Q: What does r2SCAN+rVV10 give for a surface Pd atom (bonded to H and 9 Pd; level with the adsorbate-free surface's top heavy atom; one of 2 alike) beside reacted SiH(NMe2)3 (split into C6H18N3Si (on Pd) and H (on Pd)) on uncovered (111) face of palladium (adsorbate coverage of 0.95 per nm²) (remark: other products may be lower)?
A: The Pd–H bond length is 1.79 Å, the shortest Pd–Pd bond is 2.70 Å and the largest bond length d(Pd–Pd) is 2.83 Å.